Calculated properties

[PBEsol on rescaled r2SCAN geometries] platinum monosilicide in Pnma, free-standing [100] NW (diameter 0.98 nm), modeled as a periodic Pt14Si14 cell of 28 atoms (remark: this method missed its lab check on elements' work functions; partly reconstructed from the ideal cut): electron work function = 4.83 eV
[r2SCAN + T-matrix and Boltzmann transport] α-aluminum(III) oxide, arsenic incorporated on the oxygen sublattice, 1 × 10²⁰ cm⁻³ neutral defects, each with 1 unpaired spin (remark: this method missed its lab check; leaves out scattering by the defect's spin or reorientation): mean phonon-defect scattering rate τ⁻¹ at 2 THz from the force-constant perturbation VK alone = 2.4 ns⁻¹, mean phonon-defect scattering rate τ⁻¹ at 3 THz from the force-constant perturbation VK alone = 17 ns⁻¹, mean phonon-defect scattering rate τ⁻¹ at 4 THz from the force-constant perturbation VK alone = 140 ns⁻¹, mean phonon-defect scattering rate τ⁻¹ at 6 THz from the force-constant perturbation VK alone = 230 ns⁻¹, mean phonon-defect scattering rate τ⁻¹ at 8 THz from the force-constant perturbation VK alone = 190 ns⁻¹, mean phonon-defect scattering rate τ⁻¹ at 12 THz from the force-constant perturbation VK alone = 210 ns⁻¹
[rev-vdW-DF2] SiH3SiHSiH3 adsorbed on Si-terminated CoSi2(111) precovered with 2.7 Me-amd per nm², 1.49 nm² cell, Me-amd: N,N'-dimethylacetamidinate (remark: the layer has a lower arrangement that the search missed): net QTAIM charge on the adsorbate = -0.26 e, adsorption-induced work function change = 0.61 eV, wavenumber of the stiffest harmonic adsorbate mode = 2147 cm-1
[HSE06 on r2SCAN geometries] an extra Ga atom in amorphous SiOₓ with x = 1.75, Fermi level at mid-gap (remark: not checked against measurements; the glass is a bond-switching model): q of the most stable charge state = 1 e
[r2SCAN+rVV10] amorphous SiO2 surface carrying 4.1 × 10¹⁴ OH/cm², band of the antisymmetric C-H stretch of CH3 bonded to O (the higher in wavenumber of 2 such; 3 modes per cell) at the reacting site after the step O-H* + O-Hf(OMe)3* → (O)2Hf(OMe)2* + MeOH (earlier: Hf(OMe)4 monomer binds at O-H and loses OMe as MeOH), 1.5 nm² per periodic cell (remark: not checked against measurements; one small patch, and a learned potential made the glass; the product may have lower forms): IR intensity per cell with the field normal to the surface = 18 km/mol
[DFT (r2SCAN)] Ga dangling bond with two Sb and one O back-bond near the Al2O3/Ga-terminated GaSb(001) interface, 0.2 Å into the GaSb from interface 1, the upper cation-terminated (001) face of GaSb against Al2O3, total charge 0, reaction: Ga• + H2O → Ga-OH + H (remark: one path at one site in one model; the released atom ends up bonded, not free; the reactants have a lower arrangement; not checked against measurements): initial-state energy on the reaction path, measured from the bare neutral dangling bond and isolated H2O = 0.08 eV
[LDA on PBEsol geometries] Ir in Fm-3m, randomly placed Ag atoms on Ir sites, 2.9 per 100 lattice sites: N(EF) = 0.90 states/(eV atom)
[r2SCAN+rVV10] a-Al3O3N, one Ne atom, most stable site in a single supercell, center 2.24 Å from the nearest unperturbed host atom, shortest guest–host distance d(Ne–O) = 2.38 Å, static (remark: a learned potential made the glass): rigid-host harmonic ω_max of the guest = 320 cm-1, 2nd highest harmonic normal-mode frequency of the gas species with the glass network fixed = 180 cm-1, 3rd highest harmonic frequency from the guest-only partial Hessian = 140 cm-1
[ωB97M-V/SMD//B3LYP-D4] second transition state for aqueous HF2⁻ cleaving the Ge-Ge bond of the Ge model cluster GeH2(GeH3)-GeH3, no further explicit waters, etchant at 1 mol/L, direct path with no adduct; at this point: H transfer: Wiberg bond order (WBO) of the germanium–germanium bond to the leaving group = 0.03, IAO net charge q(Ge) of the central atom = 0.73 e, IAO atomic charge on the departing Ge atom = -0.04 e
[DFT-PBEsol] Ti substituting for Ni at the coincidence interface of Si-terminated NiSi2(111) with O-terminated α-quartz SiO2(0001), one solute atom per 0.88 nm², matched at 7:4 surface cells, rotated by 19.1°, SiO2 strained by 2.4% and 2.4% (remark: not checked against measurements; an idealized interface, with no sites tried inside the SiO2; the partner has distorted; the two sides sheared, so it depends on the coverage): segregation energy from its most stable form, off the lattice sites beside an empty Ni site, in bulk NiSi2 (negative if bound) (most stable site) = -1.60 eV
[transition-state theory with Eckart tunneling on ωB97M-V//ωB97X-D3(BJ)] gas-phase ligand-exchange reaction GaH(CH3)2 + SiH4 → GaH2(CH3) + SiH3CH3 (remark: not checked against measurements): log10 of the reaction efficiency k/k_coll at 100 °C in the high-pressure limit = -21.0, log10 of the reaction efficiency k/k_coll at 200 °C in the high-pressure limit = -17.5, log10 of the reaction efficiency k/k_coll at 300 °C in the high-pressure limit = -15.2, log10 of the reaction efficiency k/k_coll at 400 °C in the high-pressure limit = -13.5
[PBE0-D3(BJ)/SMD//B3LYP-D4 with no outer waters] the aqueous equilibrium [Au(H2O)2]⁺ + Br⁻ ⇌ [AuBr(H2O)] + H2O (remark: the same calculation in ωB97M-V/SMD missed its lab check; the method's mean absolute error on like measurements is 10.0 log units): log₁₀ K_bind (25 °C) = 20.0